Computed values

When AcCuSb2 in P4/nmm is calculated with r2SCAN+rVV10, the volume is 26.6 Å^3/atom. When Sr3SnS4 in R3m, #160 is calculated with r²SCAN, the r2SCAN electronic dielectric constant is 6.07. We ran r²SCAN on Cd2Ta2O6Se in Fd-3m, #227 and found that its E_f is -2.27 eV/atom. We ran r2SCAN+U on Li6NiCo2O6F3 in P21/c and found that its E_f is -2.15 eV/atom.